Simulation summary

Ir2ScB2 (Fddd) (without spin polarization) was studied in DFT (r2SCAN), where its theoretical density equals 10.86 g cm⁻³, its E_coh equals 6.85 eV per atom and its DOS at E_F equals 0.51 per eV per atom. Li3SbO3 (R-3) was studied in DFT (r2SCAN), where its theoretical density equals 3.49 g cm⁻³ and its E_coh equals 4.11 eV per atom. VRh2Zn (Fm-3m) was studied in DFT-PBE, where its theoretical density equals 9.75 g cm⁻³, its energy relative to competing phases equals -25 meV/atom, its E_coh equals 4.89 eV per atom and its DOS at E_F equals 1.24 per eV per atom. Sn2SbSe2I3 (C2/m) was studied in r2SCAN+rVV10, where its theoretical density equals 5.53 g cm⁻³, its energy relative to competing phases equals 12 meV/atom and its E_coh equals 2.88 eV per atom. Within DFT (r2SCAN), HfZrS2 (P-6m2) (no spin) is found to have a theoretical density of 7.91 g cm⁻³, an E_coh of 6.27 eV per atom and a DOS at E_F of 0.06 per eV per atom. Within DFT (r2SCAN), PuSc6O12 (R-3) is found to have a theoretical density of 5.23 g cm⁻³, an energy relative to competing phases of 17 meV/atom and an E_coh of 6.83 eV per atom. Within DFT-PBE, AlKSe2 (I4/mcm) is found to have a theoretical density of 3.42 g cm⁻³ and an E_coh of 3.51 eV per atom. ZnCr (Pm-3m) was studied in DFT-PBE, where its theoretical density equals 6.81 g cm⁻³, its energy relative to competing phases equals 222 meV/atom, its E_coh equals 2.39 eV per atom and its DOS at E_F equals 0.80 per eV per atom. Within r2SCAN+rVV10, diaspore (AlO2H) is found to have a theoretical density of 3.41 g cm⁻³, an energy relative to competing phases of -23 meV/atom and an E_coh of 5.49 eV per atom. As measured, it has a density of 3.44 g/cm³ (diaspore, single crystal). Within DFT (r2SCAN), LaRu2As2 (I4/mmm) is found to have a theoretical density of 8.55 g cm⁻³, an energy relative to competing phases of 8 meV/atom, an E_coh of 5.32 eV per atom and a DOS at E_F of 0.47 per eV per atom. Within r2SCAN+U, CrNa3Cl6 (P-31c) is found to have a theoretical density of 2.30 g cm⁻³ and an energy relative to competing phases of 2 meV/atom. Within r2SCAN+rVV10, NbTe2 (P2/m) is found to have a theoretical density of 7.08 g cm⁻³, an energy relative to competing phases of 27 meV/atom, an E_coh of 4.45 eV per atom and a DOS at E_F of 0.40 per eV per atom. When NbTe2 (C2/m) is measured, the density is 7.6 g/cm³.